Simulation summary

When CdCl₆GeK₂ [R3] is calculated with AM05, the volume is 28 Å³ per atom. We ran HISS on Mo₄W₅ [I4/mmm] (under biaxial strain of -3% in the (100) plane, other dimensions fixed) and found that its density of states within about 0.2 eV of the Fermi level is 0.324 states/eV per atom, its energy relative to the unstrained cell is 75.20 meV/atom and its mean in-plane stress, positive in tension is -27.46 GPa. We ran vdW-DF3-opt2 on MgTe₄Zn₃ [R3m] and found that its volume is 30 Å³ per atom. When MgS₂Se₂Zn₃ [Cmm2] is calculated with AK13, the mean electronic relative permittivity is 4.698 and the long-wavelength refractive index (mean over directions) is 2.167. We ran DFT (PBEsol) on K2GeH6 [P-3m1] (on the lattice of K2SiH6) (remark: without LO-TO splitting) and found that its highest zone-center phonon frequency is 1656 cm⁻¹. We ran GW (G₀W₀@r2SCAN) on BeCu₂GeSe₃Te [P1] and found that its calculated band gap is 0.8 eV. When KRhSe₂ [R3̄m] (in the unit cell of RbRhSe₂) is calculated with HSE06 hybrid DFT, the calculated smallest direct gap is 1.939 eV. We ran DFT-LDA on PbTi₂ [P6₃/mmc] (remark: doubtful: the average over energy may be far from the value at the Fermi level itself, and can even change the other way) and found that its density of states within about 0.2 eV of the Fermi level is 0.771 states/eV per atom. We ran BEEF-vdW on GaRu₂Sc [Fm3̄m] and found that its formation energy is -0.4 eV per atom. When lithium zinc phosphate [I4̄] is calculated with EV93, the hole mass (harmonic mean over directions) is 2.913 m_e. When Ni₂TeY₂ [P6̄m2] is calculated with DFT (PBEsol), the lowest optical phonon at the zone centre (negative if imaginary) is 86.38 cm⁻¹, the resistivity from phonons at 300 K (in the basal plane) is 69.63 μΩ cm, the resistivity from phonons at 300 K (along c) is 180.0 μΩ cm, the electron-phonon coupling constant λ is 0.641 and the electrons' mean free path at 300 K is 1.952 nm. We ran r2SCAN meta-GGA on F₃Li₃MoO₃ [R3] (biaxial ε∥ = -1%, (0001) plane) (remark: without LO-TO splitting) and found that its highest zone-center phonon frequency is 943 cm⁻¹. We ran HSE06 hybrid DFT on BaF₄Hg [P4/mmm] and found that its density is 6.742 g/cm³, its mean distance to the nearest neighbour is 2.500 Å, its lattice constant a is 4.141 Å, its lattice constant c is 5.944 Å and its mean distance from the Ba site to its 8 nearest neighbours is 2.628 Å. In experiments on unstrained CuGaSe2 (I-42d), the band gap is 1.68 eV (bulk). We ran WC on chalcopyrite CuGaSe2 [I-42d] (+1% biaxial strain in the (100) plane, other dimensions held) and found that its calculated band gap is 0.0 eV. When Al₆Cu₂PtRu₃ [I4mm] is calculated with r2SCAN meta-GGA, the density is 8.214 g/cm³, the mean distance to the nearest neighbour is 2.552 Å, the lattice constant a is 4.275 Å, the lattice constant c is 17.42 Å, the mean distance from Ru to its 14 nearest neighbours is 2.751 Å and the mean distance from Pt to its 14 nearest neighbours is 2.783 Å. When CdGa₂Se₃Te [P1] is calculated with PET-OMat-S (machine-learned potential), the volume is 29 Å³ per atom. When Mg5Pt3 [Cmmm] is calculated with HSE06 hybrid DFT (remark: doubtful: it relaxed to a cell whose proportions differ from the given one's by over 8%), the calculated band gap is 0.0 eV. When MoPt2-type CrNi₂ is calculated with r2SCAN meta-GGA, the density of states within about 0.2 eV of the Fermi level is 0.892 states/eV per atom and the mean Fermi velocity is 2.979 10⁵ m/s. We ran r2SCAN+D3(BJ) on BaCdO₂ [P3₁21] (in the unit cell of BaZnO₂) and found that its calculated band gap is 2.4 eV. We ran DFT (PBEsol) on Ba₃OSi [Imma] and found that its bulk modulus is 42 GPa. We ran r2SCAN+D3(BJ) on Bi2As3P3S12 [Pm] and found that its mean electron effective mass is 0.33 electron masses. We ran DSH on InGa3Te3Se [P3m1] (-1.5% biaxial strain in the (0001) plane) and found that its calculated band gap is 1.5 eV. When gadolinium pyrosilicate [C2/m] is calculated with HSE06 hybrid DFT, the shear modulus (Hill average) is 58.13 GPa, the Young's modulus (Hill average) is 153.5 GPa, the largest spin moment on one atom is 6.933 μB, the Poisson's ratio (Hill average) is 0.320, the longitudinal speed of sound in a polycrystal is 6.378 km/s and the transverse speed of sound in a polycrystal is 3.280 km/s. When Al₄CuMo [I4/mmm] (in the unit cell of TiCuAl₄) is calculated with r2SCAN meta-GGA, the resistivity at 300 K is 12 μΩ cm. When dhcp palladium ([112̄0] axis strained uniaxially by -1.6%) is calculated with HSE12s, the lowest optical phonon at the zone centre (negative if imaginary) is 33.84 cm⁻¹. When AgAl₂IO₃ [Cm] is calculated with optB88-vdW, the calculated band gap is 0.0 eV. We ran r2SCAN meta-GGA on Al₂CuPt₃ [P4/mmm] and found that its resistivity times mean free path, ρλ (along c) is 25.92 10⁻¹⁶ Ω m². We ran PET-OMAD-S (machine-learned potential) on Cd6ZnS2Se5 [R3m] and found that its shear modulus (Hill average) is 16.16 GPa, its Young's modulus (Hill average) is 44.12 GPa, its elastic constant C11 is 80.02 GPa, its elastic constant C12 is 42.87 GPa, its elastic constant C13 is 38.74 GPa and its elastic constant C33 is 89.49 GPa. When Al₆Pb₅ [R3̄c] is calculated with DFT (PBEsol) (remark: without LO-TO splitting), the highest zone-center phonon frequency is 288 cm⁻¹. When Zn4S3Se [P-4m2] (at 4 GPa) is calculated with DFT (PBEsol), the static dielectric constant is 9. We ran MACE-MPA-0 (machine-learned potential) on Ti3PtN [Pm-3m] (on the lattice of Cr3PtN) (remark: without LO-TO splitting) and found that its highest zone-center phonon frequency is 800 cm⁻¹. We ran r2SCAN meta-GGA on Ge₃OsY [I4mm] and found that its density of states within about 0.2 eV of the Fermi level is 0.340 states/eV per atom.